low quartz (O$_2$Si), phosphorus substituting for oxygen (PO), charge -1, C1 symmetry, atom: the defect's P, with 2 Si as neighbours
functional: PBEsol at r²SCAN's lattice
single-atom (Einstein) wavenumber (stiffest axis, with all other atoms held): 476 cm-1

monoclinic HfO$_2$ in #14, nitrogen interstitial defect paired with silicon substituting for hafnium (N$_\text{i}$–Si$_\text{Hf}$), charge +3, C1 symmetry, atom: the defect's N, with 3 O, 1 Si and 1 Hf as neighbours
functional: r²SCAN
single-atom (Einstein) wavenumber (stiffest axis, with all other atoms held): 1013 cm-1
single-atom (Einstein) wavenumber (middle axis, with all other atoms held): 767 cm-1
single-atom (Einstein) wavenumber (softest axis, with all other atoms held): 700 cm-1

4H-CSi in #186, antisite silicon on the carbon sublattice paired with oxygen substituting for carbon (SiC–OC), 4H polytype, charge 0, C1 symmetry, atom: the defect's O, with 2 Si as neighbours
functional: PBEsol at r²SCAN's lattice
single-atom (Einstein) wavenumber (stiffest axis, with all other atoms held): 786 cm-1

beta-N$_4$Si$_3$ in #176, carbon substituting for silicon paired with carbon substituting for nitrogen (CSi–CN), charge 0, Cs symmetry, atom: the defect's C nearest to C, with 1 C and 2 Si as neighbours
functional: r²SCAN
single-atom (Einstein) wavenumber (stiffest axis, with all other atoms held): 862 cm-1
single-atom (Einstein) wavenumber (middle axis, with all other atoms held): 850 cm-1
single-atom (Einstein) wavenumber (softest axis, with all other atoms held): 509 cm-1